r2SCAN meta-GGA predicts that ZnNi4Y2As3 (space group P-4m2) (remark: metallic, and in good metals electrons carry most of the heat) has a bulk over shear modulus of 2.47, a longitudinal sound speed of 5.29 km/s, a transverse sound speed of 2.71 km/s, a mean sound speed of 3.04 km/s, a Debye temperature of 362 K and a minimum lattice thermal conductivity of 0.96 W/(m K).
r2SCAN meta-GGA gives ZnGa6Sn2 (space group C2/m) a states at the Fermi level per eV per atom of its element (Zn 3d) of 0.020, a states at the Fermi level per eV per atom of its element (Ga 4s) of 0.12, a states at the Fermi level per eV per atom of its element (Ga 4p) of 0.30, a states at the Fermi level per eV per atom of its element (Sn 5s) of 0.097 and a states at the Fermi level per eV per atom of its element (Sn 5p) of 0.35.
r2SCAN meta-GGA predicts that Ga2Ru2YC (space group P4/mmm) has an elastic constant (C11) of 370 GPa, an elastic constant (C12) of 132 GPa, an elastic constant (C13) of 87.7 GPa, an elastic constant (C33) of 253 GPa, an elastic constant (C44) of 68.6 GPa and an elastic constant (C66) of 139 GPa.
r2SCAN+rVV10 predicts that Zr2Te3 (space group C2/m) has a states at Fermi level with spin-orbit coupling of 0.55 per eV per atom.
r2SCAN meta-GGA gives the 193Ir Mössbauer spectrum of Pt3Ir2Rh3 (space group Immm) an isomer shift against Ir metal (Ir) of 0.08 mm/s.
r2SCAN meta-GGA predicts that ZnCdY (space group P-62m) has a volume of 21.8 Å³/atom.
r2SCAN+rVV10 gives DyNa2KCl6 (space group R3) a mean electron mass of 9.30 m_e.
r2SCAN meta-GGA gives Hf3CoCu2Al3 (space group P-62m) an interband ε2 (3 eV) of 16 and an interband ε2 (5 eV) of 8.7.
r2SCAN shifted to the HSE06 gap with spin–orbit coupling predicts that Bi3Li2NaS6 (space group C2/m) has a refractive index at long wavelengths of 3.14, an electronic permittivity of 9.89, a refractive index at 589 nm of 3.88, a birefringence at long wavelengths of 0.230, a birefringence at 589 nm of 0.612 and an onset of direct absorption at 1 per μm of 1.53 eV.
r2SCAN meta-GGA predicts that Mg8Ag6Zn (space group R-3) has an electrons per atom (filled shells, Ag 4d) of 9.9, a band centre from the Fermi level (filled shells, Ag 4d) of -5.37 eV, an electrons per atom (filled shells, Zn 3d) of 10 and a band centre from the Fermi level (filled shells, Zn 3d) of -7.50 eV.
r2SCAN meta-GGA gives Pd3AgO6 (space group Cmmm) a resistivity times mean free path along worst axis of 62.8 ×10⁻¹⁶ Ω m² and a spin polarisation of current of -56 %.
r2SCAN meta-GGA gives BaPdAg2In (space group Imm2) a quadrupole coupling size (Pd) of 71.8 MHz, a highest NQR line (Pd) of 20.6 MHz, a field gradient Vzz (In) of 6.95 ×10²¹ V/m², a field gradient's asymmetry (In) of 0.69, a quadrupole coupling size (In) of 130 MHz and a highest NQR line (In) of 20.8 MHz.
r2SCAN+rVV10 gives PbIBr2 (space group C2/m) a mean Bader charge (Pb) of 1.19 e, a mean Bader charge (I) of 0.00 e and a mean Bader charge (Br) of -0.60 e.
r2SCAN meta-GGA predicts that Au2V2Nb (space group I4/mmm) has an elastic constant (C11) of 185 GPa, an elastic constant (C12) of 124 GPa, an elastic constant (C13) of 120 GPa, an elastic constant (C33) of 225 GPa, an elastic constant (C44) of 74.9 GPa and an elastic constant (C66) of 89.5 GPa.
r2SCAN+rVV10 gives C5H6AgN3O3 (space group P1) an electron mass (at 17° from [01−1]) of 2.2 m_e, an electron mass (at 3° from a) of 2.4 m_e and an electron mass (at 14° from [1−1−1]) of 11 m_e.
r2SCAN meta-GGA gives Pd3Te2 (space group R32) a states at the Fermi level per eV per atom of its element (Pd 4d) of 0.26, a states at the Fermi level per eV per atom of its element (Te 5s) of 0.038 and a states at the Fermi level per eV per atom of its element (Te 5p) of 0.36.
r2SCAN meta-GGA gives Cs3MgH5 (space group I4/mcm) a field gradient Vzz (Mg) of -0.47 ×10²¹ V/m², a field gradient's asymmetry (Mg) of 0.00, a quadrupole coupling size (Mg) of 2.28 MHz and a highest NQR line (Mg) of 0.683 MHz.
r2SCAN+rVV10 gives La4As3 (space group I-43d) a mean Bader basin volume (La) of 24.1 Å³ and a mean Bader basin volume (As) of 32.4 Å³.
r2SCAN+U gives MnTl2F6 (space group Fm-3m) an electron density of states mass of 4.3 m_e, an effective density of conduction states at 300 K of 2.2e+20 per cm³, a distance to the next conduction band of its spin of 0.07 eV, a hole mass of 2.0 m_e, a hole density of states mass of 3.3 m_e and an effective density of valence states at 300 K of 1.5e+20 per cm³.
r2SCAN meta-GGA gives Al2AgCu3 (space group C2/c) a mean Bader charge (Cu) of -0.49 e, a mean Bader charge (Ag) of -1.16 e and a mean Bader charge (Al) of 1.31 e.
r2SCAN meta-GGA gives IrNi2 (space group Cm) a volume of 12.1 Å³/atom.
r2SCAN meta-GGA gives LaPN2 (space group C2/c) an elastic constant (C11) of 183 GPa, an elastic constant (C12) of 46.0 GPa, an elastic constant (C13) of 83.9 GPa, an elastic constant (C22) of 147 GPa, an elastic constant (C23) of 43.7 GPa and an elastic constant (C33) of 127 GPa.
r2SCAN meta-GGA gives CoMg2B6 (space group Pbam) an electrons per atom (filled shells, Co 3d) of 7.8, a band centre from the Fermi level (filled shells, Co 3d) of -2.48 eV, an electrons per atom (filled shells, B 2p) of 2.8 and a band centre from the Fermi level (filled shells, B 2p) of -4.49 eV.
r2SCAN meta-GGA gives Rh2FeIn (space group Fm-3m) a nearest neighbours (Rh–Fe) of 2.69 Å and a nearest neighbours (Rh–In) of 2.69 Å.
r2SCAN meta-GGA predicts that RhMnCaAs2 (space group I-4m2) has a field gradient Vzz (Ca) of -0.37 ×10²¹ V/m², a field gradient's asymmetry (Ca) of 0.03, a quadrupole coupling size (Ca) of 0.369 MHz, a highest NQR line (Ca) of 0.079 MHz, a field gradient Vzz (Mn) of 1.48 ×10²¹ V/m² and a field gradient's asymmetry (Mn) of 0.24.
r2SCAN+rVV10 predicts that SnYNaCl6 (space group P-31c) has an electron density of states mass of 2.6 m_e, an effective density of conduction states at 300 K of 1e+20 per cm³, a distance to the next conduction band of 0.16 eV, a hole mass of 0.77 m_e, a hole density of states mass of 0.73 m_e and an effective density of valence states at 300 K of 1.6e+19 per cm³.
r2SCAN meta-GGA gives Zn3IrBa (space group Pm-3m) a mean Bader charge (Ba) of 1.32 e, a mean Bader charge (Ir) of -1.39 e and a mean Bader charge (Zn) of 0.03 e.
r2SCAN+rVV10 gives MnBi2Se4 (space group Fd-3m) a volume of 28.7 Å³/atom.
r2SCAN+rVV10 gives IrSnSe3 (space group P2_1/m) an interband ε2 (0.5 eV) of 7.2, an interband ε2 (0.75 eV) of 7.4, an interband ε2 (1 eV) of 12, an interband ε2 (1.25 eV) of 13, an interband ε2 (1.5 eV) of 13 and an interband ε2 (2 eV) of 14.
r2SCAN meta-GGA gives the 119Sn Mössbauer spectrum of Sr2Pd4Sn3Sb (space group P-4m2) a mean isomer shift against CaSnO3 or SnO2 of 1.92 mm/s.
r2SCAN+U+rVV10 gives Co2AgKCl6 (space group C2/c) a net moment of 0.00 μB/atom.
r2SCAN+U shifted to the HSE06 gap predicts that V4Mn2Ba3O14F2 (space group C2/m) has a refractive index at long wavelengths of 1.97, an electronic permittivity of 3.88, a refractive index at 589 nm of 2.03, a birefringence at long wavelengths of 0.096, a birefringence at 589 nm of 0.121 and a Abbe number of 23.